Simulation summary

When In2GaAlO6 [No. 8] ((001) plane strained biaxially by +3%) is calculated with HSE06+D4, the calculated bandgap is 2.73 eV. We ran revPBE on NiCuAl4 [No. 65] (constrained to the PtCuAl4 lattice) and found that its calculated bandgap is 0.00 eV. We ran GW (G0W0@PBE) on hexagonal lanthanum oxide and found that its calculated bandgap is 5.66 eV. Experiment gives it a band gap of 6.0 eV. When ordered Ga0.4Al0.6P [No. 44] is calculated with PBEsol, the calculated bandgap is 1.47 eV. We ran PBE on a free-standing 2D crystal of ZrTaSe4 (in-plane ε_xx = ε_yy = +1.6%) and found that its calculated bandgap is 0.00 eV. When Ni2Cu3Al3 [No. 12] (constrained to the Ag2Cu3Al3 lattice) is calculated with vdW-DF-cx, the calculated bandgap is 0.00 eV. When ordered Sn0.75Si0.25C [No. 215] is calculated with HSE06, the calculated bandgap is 2.40 eV. When niobium (Nb) [No. 229] (external pressure of 4 GPa) is calculated with WC, the calculated bandgap is 0.00 eV. In the lab, Nb (Im-3m) at ambient pressure shows a band gap of 0 eV (a metal, no gap).